Computed values

1. (001)-oriented C5TaTi4 surface (space group I4/m), 8.7 Å thick film: HSE06 hybrid DFT (remark: doubtful: it includes the strain energy of another functional's geometry) surface formation energy 1.82 J/m^2
2. La3LuO6 (space group R-3), neutral native Lu interstitial (Lu_i), 40-atom simulation cell: r2SCAN+rVV10 total magnetic moment per cell 1 Bohr magnetons, maximum spin magnetic moment on a single atom 0.027 Bohr magnetons